DFT results

* the reaction CH3C(C)CH* + O* → CH3C(C)C* + OH* on Ru(0001): rev-vdW-DF2 d(C–H) at the transition state for the bond being cleaved 1.53 Å, length of the forming H-O bond in the transition state 1.27 Å, magnitude of the imaginary frequency at the transition state in the rigid-slab approximation 1680 1/cm, Q<sub>ads</sub>^TS (Bader, net) -1.53 e, ZPVE correction to the forward barrier height -0.17 eV